First-principles data

At the DD-r²SCAN level, Ba on Hf's site next to Ta on Hf's site in monoclinic HfO2 [P21/c] (in its lowest form at each charge) (remark: the spin is unsure; the pair may not be bound; not checked against measurements) shows a transition level ε(−2/−3) measured from the VBM of 6.12 eV, a pressure dependence of the (-2/-3) level above E_V, d(E_T − E_V)/dP of 28 meV/GPa and a d(E_C − E_T)/dp, -2/-3 level of -20 meV/GPa.